{"formula": "NaP", "sg": "P212121", "case": "O on P's site, site 4a at 0.15 0.18 0.12", "xc": "DD-RSH-CAM", "(+/0) thermodynamic transition level above the valence band edge [eV]": 0.40, "(+/0) thermodynamic transition level below the conduction band edge [eV]": 1.39, "(0/-) thermodynamic transition level above the valence band edge [eV]": 0.95, "(0/-) thermodynamic transition level below the conduction band edge [eV]": 0.85}
{"formula": "příbramite (CuSbSe2)", "sg": "Pnma", "case": "interstitial H", "xc": "DD-RSH-CAM", "(+/-) thermodynamic transition level above the valence band edge [eV]": 0.70, "(+/-) thermodynamic transition level below the conduction band edge [eV]": 0.61}
{"formula": "Cu2ScInO4", "sg": "No. 164", "case": "Mg substituting for Cu (Mg(Cu))", "xc": "r2SCAN with HSE06 band edges", "remark": "further charges may be stable", "(+/0) thermodynamic transition level above the valence band edge [eV]": 2.04, "(+/0) thermodynamic transition level below the conduction band edge [eV]": 0.07}
{"formula": "AgCuGa2O4", "sg": "No. 187", "case": "Ga on the Cu site (Ga(Cu))", "xc": "r2SCAN with HSE06 band edges", "remark": "further charges may be stable", "(2+/+) thermodynamic transition level above the valence band edge [eV]": 0.62, "(2+/+) thermodynamic transition level below the conduction band edge [eV]": 1.03, "(+/0) thermodynamic transition level above the valence band edge [eV]": 1.24, "(+/0) thermodynamic transition level below the conduction band edge [eV]": 0.41}
{"formula": "Cu2MoS4", "sg": "P-42m", "case": "interstitial H", "xc": "DD-RSH-CAM", "(+/0) thermodynamic transition level above the valence band edge [eV]": 0.99, "(+/0) thermodynamic transition level below the conduction band edge [eV]": 1.27}
{"formula": "Mg2TeSe", "sg": "No. 156", "case": "N substituting for Se (N(Se))", "xc": "r2SCAN+rVV10 with HSE06 band edges", "remark": "further charges may be stable", "(0/-) thermodynamic transition level above the valence band edge [eV]": 0.54, "(0/-) thermodynamic transition level below the conduction band edge [eV]": 2.12}
{"formula": "Ca2ZnN2", "sg": "No. 139", "case": "H interstitial defect (H(i))", "xc": "r2SCAN with HSE06 band edges", "(+/-) thermodynamic transition level above the valence band edge [eV]": 1.13, "(+/-) thermodynamic transition level below the conduction band edge [eV]": 0.52}
{"formula": "MgGa2GeN4", "sg": "No. 121", "case": "Ce substituting for Mg (Ce(Mg))", "xc": "r2SCAN with HSE06 band edges", "remark": "further charges may be stable", "(2+/+) thermodynamic transition level above the valence band edge [eV]": 1.61, "(2+/+) thermodynamic transition level below the conduction band edge [eV]": 1.81}
{"formula": "beta-Ca2SiO4", "case": "Ca self-interstitial (Ca(i))", "xc": "HSE06", "remark": "further charges may be stable", "(2+/0) thermodynamic transition level above the valence band edge [eV]": 5.33, "(2+/0) thermodynamic transition level below the conduction band edge [eV]": 1.31}
{"formula": "Bi2Al4O9", "sg": "Pbam", "case": "Pb on Bi's site", "xc": "DD-RSH-CAM", "(+/0) thermodynamic transition level above the valence band edge [eV]": 1.30, "(+/0) thermodynamic transition level below the conduction band edge [eV]": 3.93, "(0/-) thermodynamic transition level above the valence band edge [eV]": 1.87, "(0/-) thermodynamic transition level below the conduction band edge [eV]": 3.36}
{"formula": "Cu2CdSiTe2S2", "sg": "No. 42", "case": "Cd-site vacancy (V(Cd))", "xc": "HSE06", "(0/-) thermodynamic transition level above the valence band edge [eV]": 0.05, "(0/-) thermodynamic transition level below the conduction band edge [eV]": 1.12, "(-/2-) thermodynamic transition level above the valence band edge [eV]": 0.21, "(-/2-) thermodynamic transition level below the conduction band edge [eV]": 0.96}
{"formula": "SrB2O4", "sg": "No. 60", "case": "Sr self-interstitial (Sr(i))", "xc": "HSE06", "remark": "further charges may be stable", "(2+/+) thermodynamic transition level above the valence band edge [eV]": 5.22, "(2+/+) thermodynamic transition level below the conduction band edge [eV]": 1.61, "(+/0) thermodynamic transition level above the valence band edge [eV]": 5.43, "(+/0) thermodynamic transition level below the conduction band edge [eV]": 1.41}
{"formula": "SrCuSeF", "sg": "No. 129", "case": "H interstitial defect (H(i))", "xc": "r2SCAN with HSE06 band edges", "(+/0) thermodynamic transition level above the valence band edge [eV]": 0.84, "(+/0) thermodynamic transition level below the conduction band edge [eV]": 1.65, "(0/-) thermodynamic transition level above the valence band edge [eV]": 1.47, "(0/-) thermodynamic transition level below the conduction band edge [eV]": 1.02}
{"formula": "Ba2InNbO6", "sg": "No. 225", "case": "N substituting for O (N(O))", "xc": "HSE06", "(3+/2+) thermodynamic transition level above the valence band edge [eV]": 0.70, "(3+/2+) thermodynamic transition level below the conduction band edge [eV]": 4.42, "(2+/0) thermodynamic transition level above the valence band edge [eV]": 1.65, "(2+/0) thermodynamic transition level below the conduction band edge [eV]": 3.47, "(0/-) thermodynamic transition level above the valence band edge [eV]": 1.72, "(0/-) thermodynamic transition level below the conduction band edge [eV]": 3.40}
{"formula": "thortveitite-type In2Si2O7", "case": "P substituting for Si (P(Si))", "xc": "DD-RSH-CAM", "(+/0) thermodynamic transition level above the valence band edge [eV]": 6.45, "(+/0) thermodynamic transition level below the conduction band edge [eV]": 0.07}
{"formula": "monoclinic HfO2", "case": "C-Y pair (C(O)–Y(Hf))", "xc": "PBE0", "(3+/2+) thermodynamic transition level above the valence band edge [eV]": 2.99, "(2+/0) thermodynamic transition level above the valence band edge [eV]": 3.50, "(0/2-) thermodynamic transition level above the valence band edge [eV]": 3.77, "(2-/3-) thermodynamic transition level above the valence band edge [eV]": 4.05}